Computed values

Crystal & Symmetry & Case & Functional & Remark & Result & experiment \\
\hline
TaNi₃AlGa & P4mm & - & r²SCAN & - & spectral reflectance at 589 nm 39.30 %; RI at 589 nm 2.318; extinction coefficient k at 589 nm 2.065; RI at 193 nm 1.872; extinction coefficient k at 193 nm 2.640 & - \\
NaGaCr₂O₈ & C2/m & +1.2% biaxial strain in the (100) plane & PET-MAD-S 1.6+D3(BJ) (machine-learned potential) & - & E(ε) − E(0) 1.433 meV atom⁻¹; mean in-plane normal stress in the tension-positive convention 1.472 GPa & - \\
Ta₄CoCu₃Al₄ & Amm2 & at 15 GPa & MACE-MPA-0 (machine-learned potential) & - & average volume per atom 13.5 Å³ per atom & - \\
Cd₇STe₆ & R3m & +1% biaxial strain in the (0001) plane, other dimensions held & PBEsol & - & calculated direct gap Eg,dir 0.333 eV & - \\
Ti₂Co₄CuRh & P4/mmm & - & r²SCAN & doubtful & magnetic moment 0.46 μB/atom & - \\
CdBiAsO₅ & P1̄ & +1.5% biaxial strain in the (001) plane & MACE-MPA-0 (machine-learned potential) & - & average volume per atom 15.8 Å³ per atom & - \\
ZnTaNi₂ & P4/mmm & - & HSE06 & - & E_f -0.19 eV atom⁻¹ & - \\
CdTiBr₆ & R3̄ & - & r²SCAN & - & lowest photon energy hν with α ≥ 10 μm⁻¹ 1.775 eV; spectral reflectance at 589 nm 34.20 %; RI at 589 nm 2.885; extinction coefficient k at 589 nm 1.563; RI at 193 nm 1.274; extinction coefficient k at 193 nm 0.426 & - \\
Sn₂Ge₃C & P3m1 & - & MACE-MPA-0 (machine-learned potential) & - & C44 21.30 GPa; Voigt-Reuss-Hill Poisson ratio ν_VRH 0.336; empirical-model Hv 3.450 GPa; longitudinal acoustic velocity (polycrystalline average) 4.023 km s⁻¹; polycrystalline shear wave velocity 2.002 km s⁻¹; Debye temperature from elastic constants 236.2 K & - \\
Cu₅Zn₄In & P4/mmm & -0.8% uniaxial strain along [110] & HSE06 & - & DOS near EF (about ±0.2 eV) 0.193 states/eV per atom; E(ε) − E(0) 0.331 meV atom⁻¹; applied uniaxial stress (σ > 0 for tension) -1.116 GPa & - \\
Rb2InBiCl6 & R3 & - & MACE-MPA-0 (machine-learned potential) & - & modulus of rigidity (Hill average) 5.49 GPa; VRH Young's modulus 14.73 GPa; C11 26.22 GPa; C12 15.11 GPa; C13 12.56 GPa; C33 15.09 GPa & - \\
Cd4ZnSe5 & I-4 & - & SCAN+rVV10 & - & conduction-band effective mass 0.09 m0 & - \\
NiAs-type IrSn & P6₃/mmc & -0.75% biaxial strain in the (11-20) plane & PBEsol & - & DOS near EF (about ±0.2 eV) 0.400 states/eV per atom; mean carrier speed at the Fermi energy 7.655 10⁵ m/s; E(ε) − E(0) 1.903 meV atom⁻¹; mean in-plane normal stress in the tension-positive convention -1.808 GPa & - \\
Ti₃GaN₂ & P6₃/mmc & at 2.5 GPa & MGGAC & - & DOS near EF (about ±0.4 eV) 0.462 states/eV per atom & - \\
Cd₆SSe₄Te & P3m1 & - & PBEsol+D3 & doubtful: it includes the strain energy of another functional's geometry & E_f -0.51 eV atom⁻¹ & - \\
NbW7 & P4/mmm & at 8 GPa & r²SCAN & - & calculated band gap 0.00 eV & - \\
TaAs₂ & C2/m & +2.25% shear strain between [010] and [001] & PET-OMat-S (machine-learned potential) & - & E(ε) − E(0) 2.588 meV atom⁻¹; shear stress σs 2.005 GPa & - \\
Fe₇Pt & Pmmm & on the lattice of Fe7Ni & r²SCAN & - & magnetic moment 2.44 μB/atom & - \\
cubic BaTiO₃ & Pm3̄m & at 16 GPa & GW (G0W0@PBEsol) & - & calculated direct gap Eg,dir 3.389 eV & BaTiO3 (Pm-3m) at ambient pressure: band gap = 3.41 eV (thermal gap from high-temperature equilibrium conductivity (above 600 C), conductivity minimum vs PO2) \\
MgB₂O₄ & I4/m & - & r²SCAN & doubtful & directionally averaged hole effective mass (harmonic mean) 4.835 m0 & - \\
beta-SnS & Cmcm & -1% biaxial strain in the (010) plane & optB88-vdW & - & E(ε) − E(0) 1.906 meV atom⁻¹; mean in-plane normal stress in the tension-positive convention -1.212 GPa & - \\
LuScCu₂O₂Se₂ & P4mm & - & HSE06 & - & lowest photon energy hν with α ≥ 10 μm⁻¹ 2.909 eV; spectral reflectance at 589 nm 24.65 %; RI at 589 nm 2.972; extinction coefficient k at 589 nm 0.000; RI at 193 nm 3.045; extinction coefficient k at 193 nm 1.539 & - \\
Na₂SnCl₆ & Fm3̄m & - & PBEsol & doubtful & directionally averaged hole effective mass (harmonic mean) 1.293 m0 & - \\
GeSi₅ & P3̄m1 & - & r²SCAN & - & directionally averaged hole effective mass (harmonic mean) 0.201 m0 & - \\
Y2In3GaN6 & P4mm & at 5 GPa & PBEsol & - & DOS near EF (about ±0.4 eV) 0.185 states/eV per atom & - \\
Ni5In2 & Cccm & - & r²SCAN+rVV10 & - & E_f -0.08 eV atom⁻¹ & - \\
CaAl2O4 & P21/m & - & HSE06 & - & E_f -3.20 eV atom⁻¹ & CaAl2O4 (P21/c): formation enthalpy = -2323 kJ/mol (298 K) \\
TiTaFeIr & F4̄3m & - & r²SCAN & - & average volume per atom 14.9 Å³ per atom & - \\
ScAl₂GaN₄ & Cmmm & - & revTPSS & - & calculated direct gap Eg,dir 2.265 eV & - \\
Ba₂I₃Br & P3̄m1 & - & HSE06 & - & average volume per atom 40.7 Å³ per atom & - \\
CrCu₄ & P1̄ & - & BEEF-vdW & not the ground state & DOS near EF (about ±0.4 eV) 0.530 states/eV per atom; max. atomic spin moment ms 3.186 μB & - \\
PbTiSe₃ & Pm3̄m & - & LDA & - & spectral reflectance at 589 nm 51.37 %; RI at 589 nm 2.583; extinction coefficient k at 589 nm 2.899; RI at 193 nm 1.130; extinction coefficient k at 193 nm 1.169 & - \\